First-principles data

binary-encounter-Bethe (BEB) theory on G0W0 levels//ωB97X-D3(BJ) gives gaseous GaCl2(NH2) (name: amidodichlorogallium) (remark: not checked against measurements) an electron energy at which the ionization cross section peaks of 74 eV.
binary-encounter-Bethe (BEB) theory on G0W0 levels//ωB97X-D3(BJ) gives gaseous SbH2I (name: dihydridoiodoantimony) (remark: not checked against measurements) an electron energy at which the ionization cross section peaks of 52 eV.
binary-encounter-Bethe (BEB) theory on G0W0 levels//ωB97X-D3(BJ) gives gaseous AlMe2(OCH2CF3) (name: dimethyl(2,2,2-trifluoroethoxo)aluminium) (remark: not checked against measurements) an electron energy at which the ionization cross section peaks of 86 eV.
binary-encounter-Bethe (BEB) theory on G0W0 levels//ωB97X-D3(BJ) gives gaseous BCl(NEt2) (name: chloro(diethylamido)boron) (remark: not checked against measurements) an electron energy at which the ionization cross section peaks of 72 eV.
binary-encounter-Bethe (BEB) theory on G0W0 levels//ωB97X-D3(BJ) predicts that gaseous N2O (name: nitrous oxide) (remark: not checked against measurements) has an electron energy at which the ionization cross section peaks of 99 eV.
binary-encounter-Bethe (BEB) theory on G0W0 levels//ωB97X-D3(BJ) predicts that gaseous Sb(NH2)3 (name: triamidoantimony) (remark: not checked against measurements) has an electron energy at which the ionization cross section peaks of 70 eV.
binary-encounter-Bethe (BEB) theory on G0W0 levels//ωB97X-D3(BJ) predicts that gaseous CaS (name: calcium monosulfide) (remark: not checked against measurements) has an electron energy at which the ionization cross section peaks of 38 eV.
binary-encounter-Bethe (BEB) theory on G0W0 levels//ωB97X-D3(BJ) gives gaseous SeCl3 (name: selenium trichloride) (remark: not checked against measurements) an electron energy at which the ionization cross section peaks of 66 eV.
binary-encounter-Bethe (BEB) theory on G0W0 levels//ωB97X-D3(BJ) predicts that gaseous SiMe3(OCH2CF3) (name: trimethyl(2,2,2-trifluoroethoxy)silane) (remark: not checked against measurements) has an electron energy at which the ionization cross section peaks of 86 eV.
binary-encounter-Bethe (BEB) theory on G0W0 levels//ωB97X-D3(BJ) predicts that gaseous AlMeI (name: iodo(methyl)aluminium) (remark: not checked against measurements) has an electron energy at which the ionization cross section peaks of 54 eV.
binary-encounter-Bethe (BEB) theory on G0W0 levels//ωB97X-D3(BJ) predicts that gaseous BF(NH2)2 (name: diaminofluoroborane) (remark: not checked against measurements) has an electron energy at which the ionization cross section peaks of 88 eV.
binary-encounter-Bethe (BEB) theory on G0W0 levels//ωB97X-D3(BJ) gives gaseous Ge(NH2)4 (name: tetraaminogermane) (remark: not checked against measurements) an electron energy at which the ionization cross section peaks of 74 eV.
binary-encounter-Bethe (BEB) theory on G0W0 levels//ωB97X-D3(BJ) gives gaseous SeMe(OtBu) (name: (tert-butoxo)(methyl)selenium) (remark: not checked against measurements) an electron energy at which the ionization cross section peaks of 72 eV.
binary-encounter-Bethe (BEB) theory on G0W0 levels//ωB97X-D3(BJ) gives gaseous As(SiH3) (name: (silyl)arsenic) (remark: not checked against measurements) an electron energy at which the ionization cross section peaks of 54 eV.
binary-encounter-Bethe (BEB) theory on G0W0 levels//ωB97X-D3(BJ) predicts that gaseous Sn(SiMe3)Cl3 (name: trichloro(trimethylsilyl)tin) (remark: not checked against measurements) has an electron energy at which the ionization cross section peaks of 66 eV.
binary-encounter-Bethe (BEB) theory on G0W0 levels//ωB97X-D3(BJ) predicts that gaseous InH2I (name: dihydridoiodoindium) (remark: not checked against measurements) has an electron energy at which the ionization cross section peaks of 59 eV.
binary-encounter-Bethe (BEB) theory on G0W0 levels//ωB97X-D3(BJ) gives gaseous SiFClI (name: chlorofluoroiodosilyl radical) (remark: not checked against measurements) an electron energy at which the ionization cross section peaks of 66 eV.
binary-encounter-Bethe (BEB) theory on G0W0 levels//ωB97X-D3(BJ) predicts that gaseous InH(OH2) (name: aquahydridoindium) (remark: not checked against measurements) has an electron energy at which the ionization cross section peaks of 71 eV.
binary-encounter-Bethe (BEB) theory on G0W0 levels//ωB97X-D3(BJ) predicts that gaseous AsOI2 (name: diiodooxoarsenic) (remark: not checked against measurements) has an electron energy at which the ionization cross section peaks of 60 eV.
binary-encounter-Bethe (BEB) theory on G0W0 levels//ωB97X-D3(BJ) gives gaseous TeCl(NEtMe) (name: chloro(ethylmethylamido)tellurium) (remark: not checked against measurements) an electron energy at which the ionization cross section peaks of 66 eV.
binary-encounter-Bethe (BEB) theory on G0W0 levels//ωB97X-D3(BJ) predicts that gaseous PhSH (name: benzenethiol) (remark: not checked against measurements) has an electron energy at which the ionization cross section peaks of 69 eV.
binary-encounter-Bethe (BEB) theory on Hartree-Fock orbitals with an ωB97M-V threshold gives gaseous GeCl3(hfac) (name: trichloro(hexafluoroacetylacetonato)germane) (remark: not checked against measurements) an electron energy at which the ionization cross section peaks of 96 eV.